Computed values

* amorphous HfO2 with 6.7 OH/nm², reaction [CH3S]* + HfCl4 → Cl* + [CH3S]HfCl3 at a full inhibitor layer of methanethiol (bound by MeSH + OH* → CH3S* + H2O; 3.3 per nm²), less one molecule per cell,, 1.19 nm² surface unit cell: HSE06-D3(BJ)//r2SCAN+rVV10 (remark: not checked against measurements; one patch of a glass that a learned potential made) reaction energy including product desorption, relative to the separated reactants 0.12 eV